Simulation summary

Compound  Space group  Theory  Mixing enthalpy with respect to Cm Li2CdGeSe3Te and Cm Ag2CdGeSe3Te [meV atom⁻¹]
Li3AgCd2Ge2Se6Te2  P1, no. 1  HSE06  -0.215